Calculated properties

Crystal  Space group  Case  Theory  Volume per atom [Å^3/atom]
IrPt₂PdSi₄  Pm, #6  +2% (010) biaxial strain  PET-OMAD-S (machine-learned potential)  15